Computed values

| Crystal | Space group | Case | Method | Near-Fermi-level density of states (DOS, window half-width ≈ 0.4 eV) [states/eV per atom] |
|---|---|---|---|---|
| ScMgSe2 | P-3m1, #164 | neutral Se_i, 36-atom cell | DFT-HSE06 | 0.212 |
| Sn2InAg | P4/mmm, #123 | Pb_Ag, 1 in 9 | AM05 | 0.414 |